According to rev-vdW-DF2, the reaction Co(tmeda)Cl2(g) + 4/7 N2O(g) → Co(s) + 6/7 tmeda(g) + 2/7 HCN(g) + 4/7 CO(g) + 4/7 N2(g) + 2 HCl(g) (tmeda: tetramethylethylenediamine) (remark: this method missed its lab check, putting depositions too far uphill) has an electronic reaction energy of 0.72 eV, a reaction free energy with each gas at 1 bar (200 °C) of -1.52 eV, a reaction free energy with each gas at 1 bar (300 °C) of -1.91 eV and a reaction free energy with each gas at 1 bar (400 °C) of -2.30 eV.